DFT results

low-density non-crystalline InGaZnO4 (mass density 5.53 g/cm³), Ga atom (bonded to 4 O; 3.67 Å from the defect) at interstitial H (charge +1; as a hydroxyl; nearest metals Zn at 2.4 Å, In at 2.6 Å, In at 2.7 Å, Ga at 2.9 Å and In at 3.4 Å) | HSE06 on r2SCAN geometries (remark: such values missed their lab check; a learned potential made the glass; includes a lasting rearrangement of the glass) | quadrupole interaction constant C_Q of the ⁷¹Ga nucleus: 10.9 MHz